Calculated properties

wurtzite gallium(III) nitride in No. 186, Os_{Ga} defect, charge +3, spin 1, about C3v symmetry, nucleus: Ga with 4 N at 1.91 to 2.07 Å, 3.27 Å from the atom with the most spin, mean of 6 alike by hybrid DFT (HSE06) → ⁶⁹Ga quadrupole coupling constant 42.8 MHz, EFG asymmetry parameter η 0.15, atomic spin population (Voronoi partitioning) 0.013 electrons, s contribution to the site's PAW-sphere spin magnetisation 0.002 electrons, p-projected spin magnetization within the atom's PAW sphere 0.010 electrons, atomic d spin population ρd (PAW sphere) 0.002 electrons